DFT results

Q: What does PBEsol+D3 give for trigonal BiBrSn in P3m1, no. 156?
A: The mean Fermi velocity is 3.587 10⁵ m/s.

Q: What does SevenNet-l3i5 (machine-learned potential) give for monoclinic Hf2N4NbV in C2/m, no. 12 (remark: without LO-TO splitting)?
A: The highest zone-center phonon frequency is 570 cm⁻¹.

Q: What does LAK give for CdSnTe2 in P4mm?
A: The density of states within about 0.2 eV of the Fermi level is 0.242 states/eV per atom and the mean Fermi velocity is 5.432 10⁵ m/s.

Task: estimate the GGA-PBEsol result for orthorhombic B4ScTa in Pmmm, no. 47 (biaxial ε∥ = -0.5%, (001) plane).
Answer: density of states within about 0.2 eV of the Fermi level 0.114 states/eV per atom

Task: estimate the MACE-MPA-0 (machine-learned potential) result for orthorhombic InLiNiZr2 in Cmmm, no. 65 (biaxial ε∥ = -0.5%, (001) plane).
Answer: energy relative to the unstrained cell 0.177 meV/atom and mean in-plane stress, positive in tension -0.284 GPa

Q: What does r²SCAN give for monoclinic N2NbTa in C2/m, no. 12 (under 6 GPa pressure)?
A: The volume is 10.6 Å³ per atom.

Task: estimate the MACE-MPA-0+D3(BJ) (machine-learned potential) result for tetragonal Ce3HfO8 in P4/mmm, no. 123.
Answer: formation energy -3.66 eV per atom

Q: What does GGA-PBE give for cubic Ge5N8Si in F-43m, no. 216 (+3% biaxial strain parallel to (111), zero out-of-plane strain)?
A: The mean distance to the nearest neighbour is 1.935 Å, the shortest distance from N to its first shell of neighbours is 1.835 Å and the longest distance from N to its first shell of neighbours is 2.073 Å.

Q: What does optB88-vdW give for trigonal MoS8Ta4 in P-3m1, no. 164 (+2.25% strain applied along the [0001] axis)?
A: The theoretical band gap is 0.00 eV.

Task: estimate the vdW-DF-C09 result for CuPt-ordered AlAs2Ga in R3m, no. 160.
Answer: bulk modulus 70 GPa

Q: What does r²SCAN give for orthorhombic BaHf2O6Sn in Pmm2, no. 25 (biaxial ε∥ = +0.8%, (001) plane)?
A: The energy relative to the unstrained cell is 1.530 meV/atom and the mean in-plane stress, positive in tension is 2.369 GPa.

Q: What does WC give for orthorhombic YCrO3 (yttrium chromite) in Pnma, no. 62 (biaxial ε∥ = -0.5%, (001) plane) (remark: not the ground state)?
A: The net magnetic moment is 0.60 μB per atom.

Q: What does MACE-MPA-0 (machine-learned potential) give for KYCrO3 in Imm2 (remark: not the ground state)?
A: The volume is 14.5 Å³ per atom.

Q: What does r2SCAN+D3(BJ) give for In3GaTe4 in P3m1?
A: The lattice constant a is 4.252 Å, the lattice constant c is 17.60 Å, the density is 5.570 g/cm³, the mean distance to the nearest neighbour is 2.749 Å, the shortest distance from Ga to its first shell of neighbours is 2.610 Å and the longest distance from Ga to its first shell of neighbours is 2.726 Å.

Q: What does GGA-PBE give for orthorhombic Co3FeMn2Ni6 in Pmm2, no. 25 (biaxial ε∥ = +1.6%, (001) plane)?
A: The density of states within about 0.4 eV of the Fermi level is 1.083 states/eV per atom, the spin polarisation near the Fermi level is -22.05 %, the largest spin moment on one atom is 3.106 μB, the energy relative to the unstrained cell is 3.810 meV/atom and the mean in-plane stress, positive in tension is 3.383 GPa.

Task: estimate the PET-OMAD-S+D3(BJ) (machine-learned potential) result for Ga2TeSe in R3m.
Answer: lowest optical phonon at the zone centre (negative if imaginary) 48.58 cm⁻¹

Task: estimate the GGA-PBE result for tetragonal Ge6Rh4V3 in I4/mmm, no. 139.
Answer: net magnetic moment 0.11 μB per atom

Task: estimate the revTPSS result for rhombohedral Al2AsP in R3m, no. 160.
Answer: formation energy -0.51 eV per atom

Task: estimate the GGA-PBE result for tetragonal CaFe2Se4 in I41/amd, no. 141.
Answer: net magnetic moment 0.00 μB per atom

Q: What does r²SCAN give for vacancy-ordered double perovskite cesium hafnium iodide (biaxial ε∥ = +2%, (110) plane)?
A: The energy relative to the unstrained cell is 2.219 meV/atom and the mean in-plane stress, positive in tension is 0.371 GPa.

Task: estimate the GGA-PBEsol result for zinc-blende aluminum arsenide (biaxial ε∥ = +2%, (111) plane).
Answer: energy relative to the unstrained cell 8.697 meV/atom and mean in-plane stress, positive in tension 2.969 GPa

Task: estimate the GGA-PBEsol result for Pb2SSe in P-4m2 (remark: without LO-TO splitting).
Answer: highest zone-center phonon frequency 197 cm⁻¹

Task: estimate the GGA-PBEsol result for monoclinic Fe3Ni2 in C2/m, no. 12 (remark: doubtful).
Answer: spin polarisation near the Fermi level -43.43 %

Task: estimate the GGA-PBEsol result for SrLaFe2O6 in P4/mmm (-1% uniaxial strain along [001]).
Answer: lattice constant a 3.814 Å, lattice constant c 7.544 Å, density 6.571 g/cm³, mean distance to the nearest neighbour 2.046 Å, shortest distance from La to its first shell of neighbours 2.633 Å and longest distance from La to its first shell of neighbours 2.697 Å